DFT results

compound & theory & result \\
\hline
Cmcm CaSO4(001) on F-43m AlP(110) & r²SCAN+rVV10 with HSE06 band edges & valence offset (film less substrate) -3.24 eV; conduction offset (film less substrate) 2.71 eV \\
α-Ta (100) on rhombohedral Ga$_2$O$_3$ (01$\bar{1}$2) & r²SCAN+rVV10 & shortest distance across 2.03 Å; interface dipole -0.14 eV \\
H-terminated diamond (110) contacted by W & r²SCAN & interface energy 2.59 J/m² \\
AlAs$_{1-x}$P$_x$ (x = 0.25)/Al$_{0.25}$Ga$_{0.75}$As$_{0.5}$P$_{0.5}$ heterojunction, pseudomorphic on AlAs$_{0.375}$P$_{0.625}$(001) & HSE06+SOC & electron barrier from the first layer into the second 0.420 eV; hole barrier from the first layer into the second -0.268 eV; calculated first layer's gap 1.876 eV; calculated second layer's gap 2.028 eV \\